First-principles data

ordered ZrSe<sub>1.5</sub>S<sub>1.5</sub> in #6, freestanding sheet, 1L; PBE+D3(BJ); cleaving energy 0.41 J/m2
ordered HfS<sub>1.25</sub>Se<sub>0.75</sub> in #8, freestanding sheet, N = 2 layers; MACE-MPA-0+D3(BJ) (machine-learned potential); cleaving energy 0.43 J/m2
tantalum sulfide (TaS<sub>2</sub>) in #166, freestanding sheet, 1L; PBE+D3(BJ); cleaving energy 0.56 J/m2
Bi2InSb3Te9 in Cm, sheet, 2 layers; PET-OMAD-S+D3(BJ) (machine-learned potential); cleaving energy 0.77 J/m2